Simulation summary

Crystal; Case; Functional; Remark; a_iso(¹⁴N) [MHz]; ¹⁴N anisotropic hyperfine constant b (A∥ = a + 2b) [MHz]
aluminum nitride (AlN); nearest-neighbor C(N)–Mg(Al) pair, charge 0, spin 1, about Cs symmetry, nucleus: N with 4 Al at 1.89 to 1.90 Å, 2.94 Å from the atom with the most spin; r2SCAN on HSE06 geometries; "the ground state is unsure; in a test radical the isotropic part was over 25% off the all-electron value"; 2.89; 1.30